Computed values

SG4 gives the (100) facet of ScNiC2 (scandium nickel carbide) (P4/nmm) (t_film = 5.0 Å) an E_vac − E_F of 3.68 eV.
DFT (LDA) gives Nb incorporated on the Zr sublattice (NbZr) (next to 6 S) in a sheet of ordered Hf0.6Zr0.4S1.6Te0.4 (substitution level 1/4) an E_vac − E_F of 5.38 eV.
DFT-HSE06 predicts that the (001) surface of FeAl5 (Pmma) (6.9 Å film) has an E_vac − E_F of 4.32 eV.
DFT-HSE06 predicts that EuGe2-type barium disilicide(10-11) (t_film = 11.6 Å) has an E_vac − E_F of 2.94 eV.
DFT (LDA) predicts that a (10-10) film of Sc2InN (about 14 Å thick (on the ordered crystal's own axes)) has an E_vac − E_F of 3.32 eV.
DFT-PBEsol predicts that the (100) facet of BaMgPtGe2 (barium magnesium platinum germanide) (I-4m2) (t_film = 4.4 Å) has an E_vac − E_F of 2.81 eV.
DFT-PBEsol predicts that a film with its surfaces parallel to the (0001) planes of Ti-Mo compound Ti3Mo2 (around 9 Å thick, {111} surface in the parent cubic setting, substitutional Nb on the outermost Ti sites) has an E_vac − E_F of 3.82 eV.
r2SCAN+SOC gives the (10-10) surface of Sr2Au3Al6 (P-62m) (20.6 Å film) an E_vac − E_F of 3.17 eV.
DFT-HSE06 gives the (100) facet of Cu2In2Sb (copper indium antimonide) (C2/m) (t_film = 8.6 Å) an E_vac − E_F of 4.02 eV.
DFT-PBEsol predicts that the (11-20) surface of HfCuZn (P-6m2) (10.7 Å film) has an E_vac − E_F of 4.56 eV.
DFT-r2SCAN gives the (11-20) facet of Ca-Zn-Pb compound CaZnPb (P63mc) (t_film = 11.8 Å) (remark: doubtful) an E_vac − E_F of 3.63 eV.
HSE12s gives the (101) facet of Fe-Au-Zn compound FeAuZn (P4/nmm) (t_film = 11.3 Å) an E_vac − E_F of 4.09 eV.
DFT-PBEsol gives the (10-10) facet of LaHfAs2 (lanthanum hafnium arsenide) (R-3m) (t_film = 9.2 Å) an E_vac − E_F of 3.68 eV.
DFT-r2SCAN predicts that Y2NO(11-20) (R-3m) (t_film = 10.2 Å) has an E_vac − E_F of 3.08 eV.
DFT-r2SCAN gives the (100) facet of gadolinium cuprate (Gd2CuO4) (I4/mmm) (t_film = 7.7 Å) an E_vac − E_F of 4.61 eV.
TM gives the (100) facet of Mg-La-Cu-Al compound MgLaCu2Al (I-4m2) (t_film = 6.2 Å) an E_vac − E_F of 3.49 eV.